{"compound": "Rb2SrP4O12", "space_group": "I-4", "method": "r²SCAN+SOC", "r²SCAN bandgap including SOC [eV]": 6.48}
{"compound": "Cs₂SiCl₅F", "space_group": "I4mm, tetragonal", "method": "r²SCAN+rVV10 shifted to the HSE06 gap", "direct absorption onset at α = 1 μm⁻¹ [eV]": 5.69, "computed onset–gap separation (E_onset − E_gap) [eV]": 0.62, "direct absorption onset at α = 10 μm⁻¹ [eV]": 8.06, "direct optical absorption coefficient α at λ = 589 nm [per μm]": 0.00, "photovoltaic efficiency limit of a 0.5 μm film from direct optical transitions [%]": 0.0}
{"compound": "La₂MgPt₃Si₄", "space_group": "P4̄m2, tetragonal", "method": "r2SCAN", "bulk modulus [GPa]": 130}
{"compound": "CsMn5S8", "space_group": "P1", "method": "r2SCAN", "hole effective density of states (Nv) at 300 K [cm⁻³]": 9.5e+19, "ΔE to next VB (same spin) [eV]": 0.06, "energy spacing ΔE between the α- and β-spin valence-band tops [eV]": 0.17}
{"compound": "Ca₂Mg₁₇", "space_group": "R3̄m, rhombohedral", "method": "r2SCAN", "C_abs/V of a small sphere in water (400–700 nm) [μm²/μm³]": 8.9, "C_abs/V of a small sphere in water (700–1350 nm) [μm²/μm³]": 2.3}
{"compound": "Ba₂PdBi₂", "space_group": "C2/m, monoclinic", "method": "r²SCAN+rVV10", "palladium electric field gradient (Vzz) [×10²¹ V/m²]": 3.11, "asymmetry parameter of the electric field gradient at Pd": 0.05, "absolute value of the nuclear quadrupole coupling constant of palladium [MHz]": 49.7, "highest ν_NQR(Pd) [MHz]": 14.9}
{"compound": "InTa4Se8", "space_group": "F-43m", "method": "r2SCAN", "V/N [Å^3/atom]": 23}
{"compound": "C2H12N6O6S2Zn", "space_group": "Fdd2", "method": "r²SCAN+rVV10", "density of states effective mass for electrons [m_e]": 1.5, "Nc at 300 K [cm⁻³]": 4.8e+19, "ΔE to next CB [eV]": 0.04, "hole effective mass mh* [m_e]": 16, "mdh* [m_e]": 13, "hole effective density of states (Nv) at 300 K [cm⁻³]": 1.1e+21}
{"compound": "LuTc2", "space_group": "P63/mmc", "method": "r2SCAN", "V/N [Å^3/atom]": 18}
{"compound": "AgZn₂AlS₄", "space_group": "I4̄2m, tetragonal", "method": "r2SCAN", "conduction-band effective mass [m_e]": 0.23}
{"compound": "YIrSi₂", "space_group": "Cmcm, orthorhombic", "method": "r2SCAN", "free-carrier plasma energy without interband screening [eV]": 5.16, "minimum unscreened ħω_p over polarizations [eV]": 2.90, "lowest plasmon energy ħω_pl [eV]": 18.32, "−Re(ε)/Im(ε) at a wavelength of 633 nm": 0.20, "opaque-surface solar absorptance α_sol [%]": 41, "fraction of daylight transmitted by a 10-nm-thick film [%]": 33}
{"compound": "Cs₂PbZn₂Se₄", "space_group": "C2/m, monoclinic", "method": "r²SCAN+rVV10", "electron effective mass at 7° from the a axis [m_e]": 0.20, "effective electron mass in the b direction [m_e]": 0.99, "effective mass of electrons at an angle of 7° to the normal of the ab plane [m_e]": 3.3}